Simulation summary

r2SCAN+rVV10//rev-vdW-DF2 predicts that MoOF4(a) → MoF4(a) + O(a) on the Mo(110) surface with a preadsorbed oxygen density of 8.0 atoms/nm² (in-plane cell area 1.12 nm²) (remark: this method puts whole depositions too far uphill; the layer rearranges into a higher form than its reference, and a lower one may exist) has a reaction energy (each species adsorbed separately) of -0.72 eV. rev-vdW-DF2 gives the reaction AlF2I* → AlFI* + F* on Al-terminated Al3Ti(110) (remark: this method puts whole depositions too far uphill) a reaction energy (each species adsorbed separately) of 0.48 eV. RPBE//rev-vdW-DF2 gives cyclo[C(CCH)CCHCHCH]* + O* → cyclo[C(CCH)CCCHCH]* + OH* on Ir(211) (remark: not checked against measurements) a reaction energy (each species adsorbed separately) of 0.24 eV. rev-vdW-DF2 gives CH3CH2OH* dissociation to CH2CH2OH* and H* on the Ru(0001) surface with 1.9 preadsorbed EtCp ligands per nm² (in-plane cell area 1.59 nm²) (remark: not checked against measurements) a reaction energy (each species adsorbed separately) of -0.22 eV. RPBE//rev-vdW-DF2 predicts that SiH2I* dissociation to SiH2* + I* on Si-terminated PtSi(011) (cell axes ordered b < a < c) (remark: not checked against measurements) has a reaction energy (each species adsorbed separately) of -0.16 eV. rev-vdW-DF2 predicts that scission of surface-bound CH3NC(CH3)NCH2 into surface-bound CH3CNCH3 and CH2N on the Al/Sc termination of Al3Sc(111) (remark: not checked against measurements) has a reaction energy (each species adsorbed separately) of -0.19 eV. r2SCAN+rVV10//rev-vdW-DF2 gives Mo(NH3)F* → Mo(NH3)* + F* on the Mo/N-terminated β-Mo2N(001) surface (remark: this method puts whole depositions too far uphill) a reaction energy (each species adsorbed separately) of 0.30 eV. RPBE//rev-vdW-DF2 gives the reaction Rh(acac)(cod)* → Rh(cod)* + acac* on Rh(111) (acac: acetylacetonate, cod: 1,5-cyclooctadiene) (remark: this method puts whole depositions too far uphill) a reaction energy (each species adsorbed separately) of -0.37 eV. optB88-vdW//rev-vdW-DF2 gives the reaction cyclo[CH(Si)CHCHCHCH]* → (Cp)* + Si* on Si-terminated MnP-type RhSi(011) (axes b < a < c) (remark: not checked against measurements) a reaction energy (each species adsorbed separately) of -0.09 eV. r2SCAN+rVV10 predicts that the reaction Ru(EtCp)* + H2 → RuH* + EtCpH on amorphous Ta2O5 (4.7 OH per nm²) with Ru(EtCp)2 chemisorbed at a surface O-H site as O-Ru(EtCp)* after loss of one ethylcyclopentadiene molecule (A = 1.27 nm² per cell) (remark: not checked against measurements; a structure isn't fully relaxed; one patch of a glass that a learned potential made; other bonds change too; the slab has a lower form) has a reaction energy (from the separated reactants to the separated products) of 4.24 eV and a desorption energy of the gaseous product of 4.06 eV. RPBE//rev-vdW-DF2 gives the reaction Ni(acac)* + O* → Ni* + CH3C(O)2CHC(CH3)O* on Ni(111) (acac: acetylacetonate) (remark: this method puts whole depositions too far uphill) a reaction energy (each species adsorbed separately) of 2.31 eV. ωB97M-V//r2SCAN+rVV10 gives the reaction [CHO2]* + Ru(EtCp)2 → EtCp* + [CHO2]Ru(EtCp) (Ru(EtCp)2 = bis(ethylcyclopentadienyl)ruthenium) at a full inhibitor layer of HCOOH (bound by HCOOH + OH* → CHO2* + H2O; 4.1 per nm²), less one molecule per cell, on amorphous SiO2 with 4.1 OH/nm² (A = 1.45 nm² per cell) (remark: not checked against measurements; one patch of a glass that a learned potential made; the slab has a lower form) a reaction energy (from the separated reactants to the adsorbed products) of 1.51 eV.